First-principles data

Compound & Space group & System & Functional & Mean outward shift of the defect site's first shell of neighbours [Å] & Largest shift of a host atom [Å] \\
\hline
hexagonal Ti$_{3}$Se$_{4}$ & P6$_{3}$/m & neutral vacancy on the Se sublattice (V$_{Se}$) (6-fold site), 28-atom cell & PBE & 0.033 & 0.080 \\
orthorhombic TiGeSi & F222 & neutral vacancy on the Ti sublattice (V$_{Ti}$) (next to 4 Ge and 6 Si), 36-atom cell & PBEsol & -0.031 & 0.143 \\